Computed values

Calculations on the point defect N_Se in RhPSe [No. 198] with r²SCAN with HSE06 band edges yield an unpaired electron number in the q = 0 state of 1 and an unpaired electron number in the q = -1 state of 0.00.
With r²SCAN+rVV10 with HSE06 band edges, we obtain for As vacancy in Ca2MgAs2 [Cmc21] (site 4a at 0 0.18 0.75, in the growth that favours it most) a formation energy E_f of the defect with charge +2 for a Fermi level at the top of the valence band of -0.38 eV, a formation energy E_f of the defect with charge +1 for a Fermi level at the top of the valence band of -0.07 eV, a formation energy E_f of the defect with charge 0 for a Fermi level at the top of the valence band of 1.60 eV, a formation energy E_f of the defect with charge -1 for a Fermi level at the top of the valence band of 3.49 eV and a formation energy E_f of the defect with charge -2 for a Fermi level at the top of the valence band of 6.00 eV.
Calculations on Ce on Mg's site in inverse spinel MgGa2O4 [Imma] with r²SCAN with HSE06 band edges (remark: further charges may be stable) yield a ZPL (h⁺ capture at q = +1) of 3.32 eV, a reorganization energy for hole capture by the q = +1 defect of 0.90 eV, a mean phonon energy ħω for hole capture at q = +1 of 74 meV, a lower bound on the electron–phonon coupling strength (Huang–Rhys S) for hole capture at defect charge +1 of 12.2, a ΔEb (classical, nonradiative hole capture, q = +1) of 1.62 eV and a luminescence band maximum for radiative capture of a hole by the defect with charge +1 of 2.42 eV.
Calculations on the (001) face of MnFe₃Si₈ [No. 123] (terminated by Si over Mn and, on the other side, terminated by Si over Fe, Si, Si, Fe, Si, Si and Fe) with r²SCAN yield an average surface energy of 2.09 J m-2 and a mean direction-averaged surface stress (tensile positive) of 2.7 N/m.
Calculations on the point defect Nb_Hf in Ca₂HfO₄ [No. 55] with DD-RSH-CAM yield a (+/0) defect level above the top of the valence band of 4.44 eV, a donor ionization energy (+/0) of 2.55 eV, an acceptor ionization energy (0/-) of 5.69 eV and a (0/-) defect level below the bottom of the conduction band of 1.31 eV.
With r²SCAN with HSE06 band edges, we obtain for the point defect Nb_Ti in Ag₂Ti₄O₉ [No. 12] (Wyck. 4i, x/a = 0.39, y/b = 0, z/c = 0.14) (remark: further charges may be stable) a luminescence band width at 300 K for capture of a hole by the defect with charge 0 of 0.55 eV.
With HSE, we obtain for the point defect Cuᵢ in Cu₂SiSe₃ [No. 9] (remark: further charges may be stable) a (+/-) defect level above the top of the valence band of 1.25 eV and a (+/-) defect level below the bottom of the conduction band of 0.14 eV.
Calculations on the point defect Mo_Ta in Ta₂Pt₃Se₈ [No. 55] (in the growth regime where the defect forms most readily) with r²SCAN with HSE06 band edges (remark: further charges may be stable) yield a midgap formation energy of 0.54 eV.
Calculations on the (101̄0) face of Nb₃VSe₆ [No. 182] (terminated by half a layer of Nb₂Se₄ over Nb₂VSe₄) with r²SCAN yield a mean in-plane tensile surface stress of 0.0 N/m.
Calculations on the point defect Ir_Si in c-silicon with r²SCAN with HSE06 band edges yield a ZPL energy for electron capture by the +1 charge state of 0.60 eV, a reorganization energy for electron capture by the q = +1 defect of 0.17 eV, a ⟨ħω⟩ (e⁻ capture, initial q = +1) of 35 meV, a Huang–Rhys factor (lower bound) for electron capture in the +1 charge state of 4.8, a classical barrier for nonradiative electron capture in the +1 charge state of 0.29 eV and a free-to-bound emission peak (radiative electron capture, initial q = +1) of 0.44 eV.
Calculations on interstitial N in Ca3Al2N4 [C2/c] with r²SCAN with HSE06 band edges yield a ZPL energy for electron capture by the 0 charge state of 1.99 eV, a reorganization energy for electron capture by the q = 0 defect of 0.81 eV, a ⟨ħω⟩ (e⁻ capture, initial q = 0) of 79 meV, a Huang–Rhys factor (lower bound) for electron capture in the 0 charge state of 10.3, a classical barrier for nonradiative electron capture in the 0 charge state of 0.42 eV and a free-to-bound emission peak (radiative electron capture, initial q = 0) of 1.18 eV.
With r²SCAN, we obtain for a random alloy of In0.5Lu1.5O3 [Ia-3] a V/N of 13.7 Å³/atom.
Calculations on the (112̄0) face of BaIr₂In₉ [No. 191] (terminated by half a layer of In over 2 In and BaIr₂In₃) with r²SCAN yield an E_surf of 0.86 J m-2.
With HSE, we obtain for the Al_Si–P_Si pair in zircon-type hafnium silicate (remark: Al_Si–P_Si(-2) has rearranged away from the named sites) a metastable (-/2-) defect level above the top of the valence band of 4.99 eV and a metastable (-/2-) defect level below the bottom of the conduction band of 2.25 eV.
With r²SCAN with HSE06 band edges, we obtain for the point defect Ru_C in Si₂(CN₂)N₂ [No. 41] an unpaired electron number in the q = +2 state of 0.00, an unpaired electron number in the q = +1 state of 1, an unpaired electron number in the q = 0 state of 0.00, an unpaired electron number in the q = -1 state of 1, an unpaired electron number in the q = -2 state of 0.00 and an unpaired electron number in the q = -3 state of 1.
With r²SCAN+rVV10 with HSE06 band edges, we obtain for the point defect Mg_Ga in AgMgGaSe₃ [No. 8] (in the growth regime where the defect forms most readily) (remark: further charges may be stable) a formation energy E_f of the defect with charge 0 for a Fermi level at the top of the valence band of 0.43 eV and a formation energy E_f of the defect with charge -1 for a Fermi level at the top of the valence band of 0.80 eV.
Calculations on Al vacancy in Cu2GaAlO4 [P-3m1] (in the growth that favours it most) with r²SCAN with HSE06 band edges yield a formation energy E_f of the defect with charge -3 for a Fermi level at the top of the valence band of 7.14 eV.
With r²SCAN, we obtain for the (11-20) surface of Zr5CuBi3 [P63/mcm] (ending in Bi over Zr, 2 Bi, 2 Zr and Zr4Cu2) an E_surf of 1.21 J m-2.
Calculations on the point defect v_Zn in ordered Hg₀.₂₅Zn₀.₇₅Se [No. 31] (Wyckoff position 2a (0, 0.83, 0.49)) with r²SCAN+rVV10 with HSE06 band edges yield a ZPL energy for electron capture by the 0 charge state of 0.88 eV, a reorganization energy for electron capture by the q = 0 defect of 1.38 eV, a ⟨ħω⟩ (e⁻ capture, initial q = 0) of 14 meV, a Huang–Rhys factor (lower bound) for electron capture in the 0 charge state of 101.9 and a classical barrier for nonradiative electron capture in the 0 charge state of 0.04 eV.
Calculations on the (101̄0) face of BaO (barium oxide) [No. 194] (terminated by BaO over BaO) with r²SCAN+rVV10 yield an E_surf of 0.60 J m-2.
Calculations on the (101̄) face of monoclinic Nb₁₂WO₃₃ (terminated by O over half a layer of Nb, half a layer of O, O (out of 3 O), half a layer of Nb, 2 O (out of 3 O), half a layer of O, half a layer of Nb and O) with r²SCAN yield a calculated band gap energy at the crystal face of 1.77 eV.
Calculations on the point defect v_Rb in RbTi₂Br₉ [No. 13] with r²SCAN+rVV10 with HSE06 band edges (remark: further charges may be stable) yield a FWHM at 300 K of the luminescence from electron capture by a centre of charge 0 of 0.51 eV.
Calculations on the point defect Mg_Cu in Cu₃SbSe₃ [No. 62] (defect on 8d at 0.1, 0.05, 0.23, under the growth conditions where it forms most easily) with r²SCAN with HSE06 band edges yield a formation energy E_f of the defect with charge +1 for a Fermi level at the top of the valence band of 0.33 eV and a formation energy E_f of the defect with charge -1 for a Fermi level at the top of the valence band of 2.62 eV.
With DD-RSH-CAM, we obtain for the point defect Cl_S in AgCuS (silver copper sulfide) [No. 62] a (+/-) defect level above the top of the valence band of 1.01 eV and a (+/-) defect level below the bottom of the conduction band of 0.34 eV.
With r²SCAN+rVV10, we obtain for the (103) face of Ba₂Sc₂Bi₂S [No. 139] (terminated by ScS over Bi and, on the other side, terminated by Bi over Ba₂Sc) an average surface energy of 0.73 J m-2 and a mean direction-averaged surface stress (tensile positive) of 0.3 N/m.
With r²SCAN, we obtain for the (100) face of Sm₃InS₆ [No. 58] (terminated by half a layer of S over S) an average surface energy of 0.74 J m-2, an occupied surface-state energy referenced to the valence band top of 0.33 eV and a mean direction-averaged surface stress (tensile positive) of 1.6 N/m.
With r²SCAN, we obtain for the (100) face of Zr₂Si (dizirconium silicide) [No. 140] (terminated by Zr over Si) a mean in-plane tensile surface stress of 0.7 N/m.
With r²SCAN, we obtain for Hf₂AlC MAX phase [No. 194] a Fermi-level density of states g(EF) in the presence of SOC of 0.27 per eV per atom and an E_coh (SOC) of 6.59 eV per atom.
Calculations on the B_Si–P_Ge pair in zinc-blende Si₀.₅Ge₀.₅ [No. 216] (ordered alloy) with HSE (remark: B_Si–P_Ge(0) can rearrange into a lower defect; B_Si(-1) can rearrange into a lower defect) yield a binding energy Eb for B_Si⁻ + P_Ge⁺ → (B_Si–P_Ge)⁰ (> 0 is attractive) of 0.32 eV.
With r²SCAN with HSE06 band edges, we obtain for Al on Ge's site in K2NiF4-type Ca2GeO4 [I4/mmm] (remark: further charges may be stable) a ZPL energy for electron capture by the 0 charge state of 4.01 eV, a reorganization energy for electron capture by the q = 0 defect of 1.18 eV, a ⟨ħω⟩ (e⁻ capture, initial q = 0) of 55 meV, a Huang–Rhys factor (lower bound) for electron capture in the 0 charge state of 21.6, a classical barrier for nonradiative electron capture in the 0 charge state of 1.69 eV and a free-to-bound emission peak (radiative electron capture, initial q = 0) of 2.83 eV.
Calculations on the (112) face of LaPdIn₄ [No. 63] (terminated by In over Pd) with r²SCAN yield an E_surf of 0.79 J m-2.
Calculations on the point defect Oᵢ in Ba₃In₂O₆ [No. 139] with r²SCAN with HSE06 band edges (remark: further charges may be stable) yield a ZPL energy for electron capture by the -1 charge state of 1.35 eV, a reorganization energy for electron capture by the q = -1 defect of 0.76 eV, a ⟨ħω⟩ (e⁻ capture, initial q = -1) of 43 meV, a Huang–Rhys factor (lower bound) for electron capture in the -1 charge state of 17.6, a classical barrier for nonradiative electron capture in the -1 charge state of 0.11 eV and a free-to-bound emission peak (radiative electron capture, initial q = -1) of 0.58 eV.